ωB97M-V with measured sublimation enthalpies gives the reaction Ru(Me-amd)2(CO)2(g) + 2 AlH3(N(CH3)3)(g) → Ru(s) + 2 AlH2(Me-amd)(g) + 2 N(CH3)3(g) + 2 CO(g) + H2(g) (Me-amd: N,N'-dimethylacetamidinate) (remark: this method missed its lab check) a reaction enthalpy at 298 K of -0.72 eV.
CCSD(T) with measured sublimation enthalpies predicts that the reaction Mo((CH3)3CN)2Cl2(g) + 2 HCHO(g) → Mo(s) + 3/2 CH3C(CH2)CH3(g) + 2 HCN(g) + 2 CO(g) + 3 H2(g) + 2 HCl(g) has a reaction enthalpy at 298 K of 4.21 eV.
ωB97M-V with measured sublimation enthalpies predicts that the reaction Rh(EtCp)(cod)(g) + 39/2 HCHO(g) → Rh(s) + 39/2 CO(g) + 15 CH4(g) (cod: 1,5-cyclooctadiene) (remark: this method missed its lab check) has a reaction enthalpy at 298 K of -13.71 eV.